compound	space group	measured	functional	remark	result
NaCr5S8	P2/m	-	DFT-r2SCAN	-	magnetic moment per atom 0.6 μB/atom
Be$_{2}$PdS$_{3}$	P-4m2	-	HSEsol	-	computed band gap 2.3 eV
LiLa2CoO6	R-3	-	r2SCAN+U	-	D$_{calc}$ 6.54 g cm⁻³; E$_{compound}$ − E$_{competing}$ phases 47 meV atom⁻¹
FeINaO$_{6}$	P312	-	DFT-r2SCAN	-	computed smallest direct gap 0.77 eV
half-Heusler yttrium palladium bismuthide	-	-	DFT-PBE	-	D$_{calc}$ 8.81 g cm⁻³; E$_{coh}$ 4.43 eV atom⁻¹; total DOS at the Fermi energy 0.01 per eV per atom
KCoPO$_{4}$·H$_{2}$O	Pc	-	r2SCAN+U	-	computed smallest direct gap 3.59 eV
BaFe$_{2}$OSe$_{2}$	P4/mmm	-	DFT-r2SCAN	-	magnetic moment per atom 0.0 μB/atom
Pb$_{3}$S$_{4}$Sr	Pm-3m	-	r2SCAN+rVV10	-	D$_{calc}$ 6.57 g cm⁻³; E$_{compound}$ − E$_{competing}$ phases -3 meV atom⁻¹; E$_{coh}$ 4.08 eV atom⁻¹
NSiV$_{3}$	Cmcm	-	DFT-r2SCAN	-	volume per atom 11 Å³ per atom
CCl$_{8}$Zr	P-1	-	r2SCAN+rVV10	-	D$_{calc}$ 2.44 g cm⁻³; E$_{compound}$ − E$_{competing}$ phases 36 meV atom⁻¹; E$_{coh}$ 3.62 eV atom⁻¹
EuRhGa2	Cmcm	-	DFT-r2SCAN	-	D$_{calc}$ 8.27 g cm⁻³; E$_{compound}$ − E$_{competing}$ phases 36 meV atom⁻¹; E$_{coh}$ 4.03 eV atom⁻¹; total DOS at the Fermi energy 0.75 per eV per atom
Bi$_{2}$Sr$_{2}$Te$_{5}$	P-3m1	-	r2SCAN+rVV10	-	magnetic moment per atom 0.0 μB/atom
Li3AgB2	P3m1	-	DFT-r2SCAN	-	volume per atom 13 Å³ per atom
MnBr$_{2}$ (manganese dibromide)	Pnnm	MnBr2 (CdI2 type, P-3m1): density 4.385 g/cm³ (298 K, pycnometry in toluene)	r2SCAN+U+rVV10	-	D$_{calc}$ 4.50 g cm⁻³; E$_{compound}$ − E$_{competing}$ phases 39 meV atom⁻¹
La$_{2}$MgP$_{2}$	I4/mmm	-	DFT-r2SCAN	-	volume per atom 28 Å³ per atom
B$_{8}$W$_{3}$	Fmmm	-	DFT-r2SCAN	-	volume per atom 9 Å³ per atom
B$_{4}$CrV	R-3m	-	DFT-r2SCAN	-	volume per atom 8 Å³ per atom
FeMnO$_{4}$	I-4	-	r2SCAN+U	-	volume per atom 17 Å³ per atom
ClHMnO	P6$_{3}$mc	-	r2SCAN+U+rVV10	-	spin-spiral stabilization energy relative to the most stable collinear configuration 0.4 meV per magnetic atom; real-space periodicity of the spiral magnetic order 5 angstrom; spin-spiral turn angle between the closest neighbors that turn, measured from collinear alignment 60 degrees; magnitude of the spin-spiral wave vector q 687 ° per nm
Sr9Dy4Ga2O18	P-3c1	-	DFT-HSE06	4f moments left out	magnetic moment per atom 0.0 μB/atom
Ba$_{3}$O$_{9}$Po$_{2}$Th	P-3m1	-	DFT-HSE06	-	E$_{f}$ -2.3 eV atom⁻¹
H$_{12}$K$_{3}$LiO$_{20}$S$_{4}$	P1	-	r2SCAN+rVV10	-	E$_{f}$ -1.5 eV atom⁻¹
GeMn$_{2}$NiO$_{6}$	R3	-	r2SCAN+U	-	E$_{f}$ -1.7 eV atom⁻¹
C$_{2}$NiSr	Amm2	-	DFT-r2SCAN	-	E$_{f}$ -0.2 eV atom⁻¹